DFT results

When a single antimony adatom on the (111) surface of TiN with a full monolayer of oxygen where the next nitrogen layer would be (unreacted with the surface) is calculated with r2SCAN+rVV10 (remark: this method missed its lab check; an idealized termination), the adsorption energy relative to the isolated gas-phase atom (positive = exothermic) is 0.64 eV.